First-principles data

GeWO4 in No. 52
functional: HSE06 hybrid DFT
calculated least direct gap: 2.23 eV
calculated band gap with spin-orbit coupling: 2.16 eV